* zinc-blende GaAs (space group F-43m), Ir on Ga's site, charge +1, spin 1/2, about C3v symmetry, nucleus: Ga with 4 As at 2.45 to 2.46 Å, 7.02 Å from the atom with the most spin, mean of 3 alike: HSE06 hybrid DFT (remark: sensitive to the k-mesh; rough, as it's sensitive to the k-mesh; the isotropic part lacks core polarization) principal ⁶⁹Ga hyperfine value (smallest in size) 18.0 MHz, principal ⁶⁹Ga hyperfine value (middle in size) 18.1 MHz, principal ⁶⁹Ga hyperfine value (largest in size) 20.9 MHz
* β-Ga2O3 (space group C2/m), Ca on Ga's site next to a vacancy of O, charge 0, spin 1/2, on the O site with 3 Ga at a mean 1.91 Å and the Ga site with 6 O at a mean 2.00 Å, about C1 symmetry, nucleus: Ga with 3 O at 1.83 to 1.86 Å, with the most spin: HSE06 hybrid DFT (remark: this charge is never the stable one; the isotropic part lacks core polarization) principal ⁶⁹Ga hyperfine value (smallest in size) 2171 MHz, principal ⁶⁹Ga hyperfine value (middle in size) 2171 MHz, principal ⁶⁹Ga hyperfine value (largest in size) 2418 MHz
* wurtzite GaN, Li-Si pair (LiGa–SiGa), charge 0, spin 1/2, about Cs symmetry, nucleus: Ga with 4 N at 1.93 to 1.95 Å, 1.94 Å from the atom with the most spin: HSE06 hybrid DFT (remark: the isotropic part lacks core polarization) principal ⁶⁹Ga hyperfine value (smallest in size) -94.0 MHz, principal ⁶⁹Ga hyperfine value (middle in size) -94.9 MHz, principal ⁶⁹Ga hyperfine value (largest in size) -96.9 MHz
* InGaZnO4 (space group P2/m), N on O's site next to N on O's site, Ga and Zn ordered in rows, charge +2, spin 1, on the O site with 2 Ga and 2 Zn at a mean 1.99 Å and the O site with 3 In and 1 Zn at a mean 2.12 Å, about C1 symmetry, nucleus: Ga with 4 O at 1.87 to 2.13 Å and 1 N at 2.00 Å, 2.81 Å from the atom with the most spin: HSE06 hybrid DFT (remark: the ground state is unsure; the isotropic part lacks core polarization) principal ⁶⁹Ga hyperfine value (smallest in size) 189 MHz, principal ⁶⁹Ga hyperfine value (middle in size) 191 MHz, principal ⁶⁹Ga hyperfine value (largest in size) 226 MHz
* zincblende GaP, Ti-on-Ga substitution (TiGa), charge 0, spin 1/2, about D2 symmetry, nucleus: Ga with 4 P at 2.36 to 2.37 Å, 3.88 Å from the atom with the most spin, mean of 4 alike: HSE06 hybrid DFT (remark: the isotropic part lacks core polarization) principal ⁶⁹Ga hyperfine value (smallest in size) 1.85 MHz, principal ⁶⁹Ga hyperfine value (middle in size) 2.96 MHz, principal ⁶⁹Ga hyperfine value (largest in size) 3.23 MHz